Simulation summary

BHI2 adsorbed on the Mo (321) facet by rev-vdW-DF2 (remark: some starts fell apart, so it may be short-lived) → ΔE$_{ZPE}$ upon adsorption 0 eV, Bader net charge Q$_{ads}$ -0.15 e, Δφ on adsorption at 1.11 nm² per adsorbate -0.41 eV, wavenumber of the stiffest harmonic adsorbate mode 2629 cm^-1
the reaction OH* → H* + O* on Co/Si-terminated CoSi(100) precovered with 15.4 Si per nm², 1.17 nm² cell by RPBE//rev-vdW-DF2 (remark: the surface itself rearranges; the barrier may be too high, as the path starts above the reactants' lowest state) → activation barrier relative to the adsorbed reactant 1.47 eV
one Cr atom on a free-standing trigonal-prismatic (1H) WS$_2$ monolayer lacking one S atom in the upper face and the S atom directly beneath it by RPBE on r2SCAN+rVV10 geometries (remark: the same calculation in r2SCAN+rVV10 missed its lab check) → binding energy at the most stable site, relative to the free atom (positive = bound) 1.84 eV, energy of the transition state for crossing the sheet, with the free atom as zero 1.57 eV, relative energy of the deepest site (zero: adatom on pristine sheet) -1.29 eV, energy at the through-sheet saddle point with respect to an adatom on the defect-free sheet 2.11 eV
cubic diamond (carbon), vacancy-H pair (V$_{C}$–H$_{i}$), charge -2, spin 1/2, about Cs symmetry, nucleus: C with 3 C at 1.48 to 1.51 Å, with the most spin, mean of 2 alike by PBEsol on HSE06 geometries → isotropic HFCC for ¹³C 155 MHz, anisotropic ¹³C HFC A$_{aniso}$ (A∥ = A$_{iso}$ + 2A_aniso) 36.7 MHz, N↑ − N↓ in the atom's Voronoi cell 0.332 electrons
Rh(111) (clean surface), intact adsorbed AlCl3, coverage 1.01 per nm² by r2SCAN on r2SCAN+rVV10 geometries (remark: at best metastable, as a reacted form is lower) → work function (WF) of the surface with the adsorbed species 5.65 eV
the gas-phase reaction GeH3(OEt) → GeH4 + MeCHO by ωB97M-V//PBE0-D3(BJ) (remark: not checked against measurements) → reaction enthalpy ΔH$_r$ at T = 298 K 78.6 kJ/mol, Δ$_r$G (298 K, 1 bar) 36 kJ/mol, Δ$_r$G (500 K, 1 bar) 5 kJ/mol, Δ$_r$G (700 K, 1 bar) -24 kJ/mol
InGaZnO$_4$ in the amorphous state, Zn atom (bonded to 4 O; 2.98 Å from the defect) at interstitial H (charge -1; as a hydroxyl; nearest metals Ga at 2.5 Å, Ga at 2.5 Å, Zn at 2.6 Å, Zn at 3.0 Å and In at 3.3 Å) by HSE06 on r2SCAN geometries (remark: such values missed their lab check; a learned potential made the glass; it may ionize in a larger cell; metals trap two of the electrons, and in HSE06 such forms are almost never as stable as charge +1; includes a lasting rearrangement of the glass) → ⁶⁷Zn NQCC (C_Q) 16.8 MHz
amorphous oxide with a metal composition of In:Ga:Zn = 1:1:4, In atom (neighbours O at 2.09, 2.11, 2.18, 2.24 and 2.31 Å; nearest metal Zn at 3.09 Å; 5.22 Å from the defect) at an O vacancy (charge +1; the missing O was bonded to 2 Ga and 2 Zn; nearest metals Ga at 1.8 Å, Ga at 1.9 Å, Zn at 2.5 Å, Zn at 2.7 Å and Zn at 3.3 Å) by r²SCAN (remark: not checked against measurements; a learned potential made the glass; it may ionize in a larger cell; this method's Ga and In couplings were 30 to 70% too small in two measured radicals; the isotropic part lacks core polarization; this form is never the stable one in HSE06) → isotropic hyperfine parameter a for In-115 186 MHz, smallest-magnitude principal value of the ¹¹⁵In hyperfine tensor 184 MHz, ¹¹⁵In A-tensor principal value (middle by absolute value) 184 MHz, largest-magnitude principal value of the ¹¹⁵In hyperfine tensor 190 MHz
the aqueous cleavage of the Ge-O bond of Ge(OH)3-OGe(OH)3 (a cluster model of GeO2) by NH2OH (by its O), 3 further explicit waters, etchant at 1 mol/L, associative path by ωB97M-V/SMD//B3LYP-D4 (remark: this method missed its lab check) → gas-phase electronic component of the free-energy barrier at 25 °C -23.2 kJ/mol, contribution of implicit solvation to the free energy of activation at 25 °C 5.6 kJ/mol, zero-point energy contribution to the Gibbs free energy of activation at 25 °C 5.8 kJ/mol, thermal enthalpy contribution to ΔG‡ at 25 °C -6.5 kJ/mol, entropy correction (-TΔS) to the Gibbs activation energy at 25 °C 70.9 kJ/mol
acetylacetone (enol) adsorbed on fluorinated β-Ga2O3(010), with 2.9 terminal F and 8.7 bridging F per nm², coverage 0.73 per nm², intact by r2SCAN+rVV10 (remark: the surface is metastable, as it has a lower form) → sum of the net atomic Bader charges over the adsorbate 0.16 e, E$_{vac}$(after adsorption) − E$_{vac}$(before adsorption) -1.30 eV
wurtzite GaN (0001) slab model (space group P63mc, 4 cation layers, no substrate), 2×2 cell, with 3 × (OH⁻ added on the positive face and H⁺ added on the negative face) per 35 Å² cell by LDA on r2SCAN+rVV10 geometries (remark: not checked against measurements; sensitive to the arrangement of H) → vacuum-level shift on going from the negatively to the positively polarised face 0.69 eV
oxygen vacancy in an O-rich W(110)/m-HfO$_2$(010)/W(110) stack (5.6 additional O per nm²), 9.1 Å from the electrode's outer plane at interface 2, in the monoclinic HfO2, at a site bonded to 3 Hf, 9.4×10¹³ per cm² by HSE (remark: one site in one model; not checked against measurements) → E$_{form}$ (E$_F$ = electrode Fermi level, μ referenced to molecular O$_2$) 6.50 eV, energy cost of moving oxygen from this site to an interstitial site deep in the electrode (negative when favourable) 7.05 eV, ΔE(O: this site → nearer interface), negative if favorable 2.84 eV
atomic H on the Si-terminated C54-TiSi2(111) surface, axes a < b < c, the most weakly bound atom of an adsorbed layer of 10.3 H atoms/nm² (7 per cell), with the others left on the surface, most stable site by rev-vdW-DF2 (remark: the clean surface is partly reconstructed; the layer reconstructs the surface, and other reconstructions may be lower) → vertical position of H above the clean surface's outermost atoms -0.36 Å, shortest H–Si distance 1.85 Å, shortest H–Ti distance 1.90 Å, distance of the hydrogen atom from the nearest neighboring hydrogen atom 1.95 Å, shortest distance from this hydrogen atom to another hydrogen atom of the layer 1.95 Å, Bader charge on H -0.52 e
4-layer stack of BN in Ab Bc Ca Ab stacking, sites lettered from the bottom, anions in capitals by r2SCAN+rVV10 → out-of-plane distance between the interfacial atomic planes of layers 1 and 2 from the bottom 3.278 Å, out-of-plane distance between the interfacial atomic planes of layers 2 and 3 from the bottom 3.267 Å, out-of-plane distance between the interfacial atomic planes of layers 3 and 4 from the bottom 3.278 Å
ZrO$_2$:Y (Pca2₁, 6.25% cation-site substitution, 1.56% of O sites vacant for charge balance), (001) film at 0% biaxial strain, one quasi-random Zr30Y2O63 cell, uniform polarization reversal with the polar and spacer layers swapping roles by GGA-PBEsol (remark: not checked against measurements) → switching barrier E$_b$ 33.6 meV per formula unit, E$_{reversed}$ − E$_{initial}$ (dopants fixed in place) 16.6 meV per formula unit, switched charge density along c divided by two (P$_s$) 48.3 μC/cm2
gaseous Mo(MeCp)(NO), name: (methylcyclopentadienyl)(nitrosyl)molybdenum by ωB97M-V//ωB97X-D3(BJ) (remark: not checked against measurements; spin-contaminated) → vertical detachment energy (VDE) of the anion 1.48 eV